Simulation summary

* a-InGaZnO4 (cooling rate 270 K/ps), O atom (bonded to 1 In and 2 Ga; 3.21 Å from the defect) at an O vacancy holding one H (charge +1; as H on metal; the missing O was bonded to 2 In, 1 Ga and 1 Zn; nearest metals Ga at 1.8 Å, In at 2.2 Å, In at 2.3 Å, Zn at 2.4 Å and In at 3.6 Å): r2SCAN (remark: not checked against measurements; a learned potential made the glass; without the cell's charged background, about 0.2 eV higher per unit of positive charge; with the core hole its sign may differ) initial-state contribution to the O 1s binding energy shift from the average over O atoms in the defect-free film 0.15 eV, O 1s binding energy shift in the initial-state approximation, relative to the same atom without the defect 0.06 eV